[DFT (r2SCAN)] Zn5Co2Zr4 [#10]: d_NN(Zn–Zn) = 2.51 angstrom, closest Zr–Co contact distance = 2.55 angstrom, closest Co–Zn contact distance = 2.59 angstrom